Simulation summary

At the r²SCAN level, the (100) surface of Nb2S (P4/nmm) (6.7 Å film) shows a density of states within about 0.2 eV of the Fermi level of 0.976 states/eV per atom.
According to GGA-PBEsol, a (110)-oriented tetragonal Ru2AuAl3 surface (P4/mmm, no. 123) (10.9 Å slab) has a density of states within about 0.2 eV of the Fermi level of 0.358 states/eV per atom.
According to HSEsol, the (110) surface of TiTaCo2 (P4/mmm) (6.0 Å film) has a density of states within about 0.2 eV of the Fermi level of 0.626 states/eV per atom.
At the BEEF-vdW level, a (100) film of CrCo5 (about 7 Å thick ({110} on the underlying cubic axes), with Rh for the outermost Co) (remark: doubtful) shows a density of states within about 0.2 eV of the Fermi level of 1.316 states/eV per atom, a spin polarisation near the Fermi level of -40.30 % and a largest spin moment on one atom of 1.471 μB.
At the SOGGA level, a (11-20)-oriented hexagonal Y2CuAs2 surface (P6_3/mmc, no. 194) (4.1 Å slab) shows a density of states within about 0.2 eV of the Fermi level of 0.645 states/eV per atom.
At the BEEF-vdW level, a (100)-oriented tetragonal LaRuCoB2 surface (I-4m2, no. 119) (11.3 Å slab) shows a density of states within about 0.2 eV of the Fermi level of 0.545 states/eV per atom.
According to mBEEF, orthorhombic Ca2MgPd2 (Immm, no. 71) has a density of states within about 0.2 eV of the Fermi level of 0.405 states/eV per atom.
According to r²SCAN, orthorhombic HfAuIn (Cmcm, no. 63) has a density of states within about 0.2 eV of the Fermi level of 0.358 states/eV per atom.
At the PBEsol+SOC level, a (001) film of InSn2 (about 7 Å thick, with Pb for the outermost Sn) (remark: doubtful) shows a density of states within about 0.2 eV of the Fermi level of 0.559 states/eV per atom.
According to r²SCAN, the (11-20) surface of hexagonal VGe2 (vanadium digermanide) (P6_222, no. 180) (6.3 Å slab) has a density of states within about 0.2 eV of the Fermi level of 0.570 states/eV per atom.
According to GGA-PBEsol, a (010)-oriented monoclinic La3Al4Ge2 surface (C2/m, no. 12) (4.3 Å slab) has a density of states within about 0.2 eV of the Fermi level of 0.614 states/eV per atom.
According to r²SCAN, a (001)-oriented tetragonal V4Rh4Co surface (I4/mmm, no. 139) (3.6 Å slab) has a density of states within about 0.2 eV of the Fermi level of 1.424 states/eV per atom.
At the GGA-PBEsol level, a (001)-oriented tetragonal Zr8Au surface (I4/mmm, no. 139) (8.4 Å slab) shows a density of states within about 0.2 eV of the Fermi level of 1.100 states/eV per atom.
According to r²SCAN, tetragonal Ag2In3 (P4/mbm, no. 127) (remark: doubtful) has a density of states within about 0.2 eV of the Fermi level of 0.357 states/eV per atom.
At the HSE06 level, trigonal Pd2AuTe6 (P-31m, no. 162) shows a density of states within about 0.2 eV of the Fermi level of 0.455 states/eV per atom.
According to GGA-PBEsol, a (101)-oriented tetragonal Cu2SiSe4 surface (I-42m, no. 121) (9.5 Å slab) has a density of states within about 0.2 eV of the Fermi level of 0.676 states/eV per atom.
At the HSE06 level, Au2AgZn (R-3m) shows a density of states within about 0.2 eV of the Fermi level of 0.252 states/eV per atom and a mean Fermi velocity of 11.91 10⁵ m/s.
At the optPBE-vdW level, a (001)-oriented monoclinic In2Te surface (C2/m, no. 12) (18.5 Å slab) shows a density of states within about 0.2 eV of the Fermi level of 0.311 states/eV per atom.
At the r²SCAN level, a (10-10)-oriented hexagonal CePd2In surface (P6_3/mmc, no. 194) (8.0 Å slab) (remark: doubtful: the cells may be in different spin or electronic states, so their differences needn't come from the stated change) shows a density of states within about 0.2 eV of the Fermi level of 2.107 states/eV per atom, a spin polarisation near the Fermi level of 69.60 % and a largest spin moment on one atom of 0.933 μB.
According to optB88-vdW, a (10-10)-oriented hexagonal BaRh2In surface (P6_3/mmc, no. 194) (12.0 Å slab) has a density of states within about 0.2 eV of the Fermi level of 0.718 states/eV per atom.
According to r²SCAN+SOC, a (11-20)-oriented trigonal HfTa2NbN4 surface (P3m1, no. 156) (4.5 Å slab) has a density of states within about 0.2 eV of the Fermi level of 0.533 states/eV per atom.
According to SG4, a (10-10)-oriented hexagonal YSc2Al6 surface (P6/mmm, no. 191) (20.1 Å slab) has a density of states within about 0.2 eV of the Fermi level of 0.469 states/eV per atom.
At the GGA-PBEsol level, a (010)-oriented monoclinic Ba4TeI4 surface (C2/m, no. 12) (7.3 Å slab) shows a density of states within about 0.2 eV of the Fermi level of 0.713 states/eV per atom.
According to HSE06, a (110) slab of ScAg8Zn2 (approximately 8 Å thick, indexed in the ordered unit cell, with Cu on the outermost Ag sites) has a density of states within about 0.2 eV of the Fermi level of 0.363 states/eV per atom.
At the r²SCAN+rVV10 level, a (10-10)-oriented hexagonal Y3NiSn5 surface (P-62m, no. 189) (13.3 Å slab) shows a density of states within about 0.2 eV of the Fermi level of 0.482 states/eV per atom.
At the r²SCAN level, the (100) surface of MgLaPd2Al (P4/nmm) (12.8 Å film) shows a density of states within about 0.2 eV of the Fermi level of 0.625 states/eV per atom.
According to MS1, a freestanding sheet of trigonal Co2NiTe6 (P-31m, no. 162) (1-layer-thick film) (remark: doubtful: the k-mesh, or the interpolation on it, may be too coarse) has a density of states within about 0.2 eV of the Fermi level of 0.333 states/eV per atom.
At the r²SCAN level, a (110)-oriented cubic YbIr surface (Pm-3m, no. 221) (9.3 Å slab) (remark: doubtful) shows a density of states within about 0.2 eV of the Fermi level of 3.617 states/eV per atom.
According to r²SCAN, the (110) surface of Sc4FeAl3 (P4/mmm) (9.1 Å film) has a density of states within about 0.2 eV of the Fermi level of 0.686 states/eV per atom, a spin polarisation near the Fermi level of -16.83 % and a largest spin moment on one atom of 2.493 μB.
According to GGA-PBEsol, a (101)-oriented tetragonal FeBi2 surface (I4/mcm, no. 140) (4.4 Å slab) has a density of states within about 0.2 eV of the Fermi level of 0.936 states/eV per atom and a spin polarisation near the Fermi level of -36.29 %.
At the r²SCAN+SOC level, a (100)-oriented tetragonal BaAuIn2Ge surface (I4mm, no. 107) (7.0 Å slab) shows a density of states within about 0.2 eV of the Fermi level of 0.449 states/eV per atom.
At the SOGGA level, a (110)-oriented cubic Sc2CoGa surface (Fm-3m, no. 225) (6.8 Å slab) (remark: not the ground state) shows a density of states within about 0.2 eV of the Fermi level of 0.910 states/eV per atom, a spin polarisation near the Fermi level of 9.97 % and a largest spin moment on one atom of 0.950 μB.